Calculated properties

Within G0W0@ωB97X-D3(BJ)//ωB97X-D3(BJ), gaseous SiPhCl2 (name: dichloro(phenyl)silicon) (remark: not checked against measurements) is found to have a binding energy of the occupied level numbered 19 from the HOMO, degenerate sets counted once of 17.9 eV, a binding energy of the occupied level numbered 20 from the HOMO, degenerate sets counted once of 20.0 eV, a binding energy of the occupied level numbered 21 from the HOMO, degenerate sets counted once of 23.8 eV, a binding energy of the occupied level numbered 22 from the HOMO, degenerate sets counted once of 25.1 eV, a binding energy of the occupied level numbered 23 from the HOMO, degenerate sets counted once of 25.8 eV and a binding energy of the occupied level numbered 24 from the HOMO, degenerate sets counted once of 26.7 eV.
gaseous IrH(PF3)4 (name: hydridotetrakis(trifluorophosphine)iridium) was studied in G0W0@ωB97X-D3(BJ)//ωB97X-D3(BJ) (remark: not checked against measurements), where its binding energy of the occupied level numbered 19 from the HOMO, degenerate sets counted once equals 40.1 eV.
Within G0W0@ωB97X-D3(BJ)//ωB97X-D3(BJ), gaseous GeF4(py) (name: tetrafluoro(pyridine)germanium) is found to have a binding energy of the occupied level numbered 19 from the HOMO, degenerate sets counted once of 19.8 eV.
Within G0W0@ωB97X-D3(BJ)//ωB97X-D3(BJ), gaseous MoCl2Br3 (name: tribromodichloromolybdenum) (remark: not checked against measurements) is found to have a binding energy of the occupied level numbered 19 from the HOMO, degenerate sets counted once of 24.9 eV and a binding energy of the occupied level numbered 20 from the HOMO, degenerate sets counted once of 26.2 eV.
gaseous Co(NO) (name: nitrosylcobalt) was studied in G0W0@ωB97X-D3(BJ)//ωB97X-D3(BJ) (remark: not checked against measurements; a ground state's spin is unsure; spin-contaminated; lacks the spin-orbit correction), where its binding energy of the occupied level numbered 19 from the HOMO, degenerate sets counted once equals 34.9 eV.